Computed values

We ran r²SCAN+rVV10 on Mg-doped wurtzite GaN with 6.25% cation substitution and compensating N vacancies on 2.08% of N sites (stress-free, one quasi-random Ga45Mg3N47 cell) (remark: not checked against measurements) and found that its longitudinal sound speed along c at open circuit is 8.00 km/s.
When wurtzite Al0.75Sc0.25N with Si on 4.17% of the cation sites and C on 4.17% of the anion sites (stress-free, one quasi-random Al34Sc12Si2C2N46 cell) is calculated with r²SCAN+rVV10, the longitudinal sound speed along c at open circuit is 9.34 km/s.
When wurtzite ZnO with Ca on 8.33% of the cation sites ((0001) film at +3% biaxial strain, one quasi-random Zn44Ca4O48 cell) is calculated with LDA (remark: not checked against measurements), the longitudinal sound speed along c at open circuit is 5.85 km/s.
We ran LDA on Mg-Hf co-doped wurtzite AlN with 8.33% Mg and 8.33% Hf on the cation sites ((0001) film at +2% biaxial strain, one quasi-random Al40Mg4Hf4N48 cell) (remark: not checked against measurements) and found that its longitudinal sound speed along c at open circuit is 8.52 km/s.
When columnar-ordered Y-substituted wurtzite AlN (Y on 25% of cation sites, filled columns parallel to the c axis) (stress-free, Al36Y12N48 cell) is calculated with r2SCAN, the longitudinal sound speed along c at open circuit is 8.95 km/s.
When wurtzite ZnO alloyed with Mg at 50% of the cation sites (stress-free, one quasi-random Zn24Mg24O48 cell) is calculated with r2SCAN (remark: not checked against measurements), the longitudinal sound speed along c at open circuit is 7.08 km/s.
When wurtzite AlN with Zn on 16.7% of the cation sites and Zr on 16.7% of the cation sites ((0001) film at -2% biaxial strain, one quasi-random Al32Zn8Zr8N48 cell) is calculated with r2SCAN (remark: not checked against measurements), the longitudinal sound speed along c at open circuit is 8.78 km/s.
We ran PBEsol on Ca-Ta co-doped wurtzite AlN with 8.33% Ca and 4.17% Ta on the cation sites (stress-free, one quasi-random Al42Ca4Ta2N48 cell) and found that its longitudinal sound speed along c at open circuit is 9.21 km/s.
We ran LDA on wurtzite AlN alloyed with In at 8.33% of the cation sites ((0001) film at -3% biaxial strain, one quasi-random Al44In4N48 cell) (remark: not checked against measurements) and found that its longitudinal sound speed along c at open circuit is 10.78 km/s.
We ran r2SCAN on Ca-Si co-doped wurtzite AlN with 16.7% Ca and 16.7% Si on the cation sites ((0001) film at -2% biaxial strain, one quasi-random Al32Ca8Si8N48 cell) (remark: not checked against measurements) and found that its longitudinal sound speed along c at open circuit is 9.75 km/s.
We ran LDA on Mg-doped wurtzite Al$_{0.67}$Sc$_{0.33}$N with 6.25% cation substitution and compensating N vacancies on 2.08% of N sites (stress-free, one quasi-random Al29Sc16Mg3N47 cell) and found that its longitudinal sound speed along c at open circuit is 8.24 km/s.
When wurtzite GaN with Mg on 4.17% of the cation sites and Ta on 2.08% of the cation sites (stress-free, one quasi-random Ga45Mg2TaN48 cell) is calculated with HSE06 (remark: not checked against measurements), the longitudinal sound speed along c at open circuit is 7.93 km/s.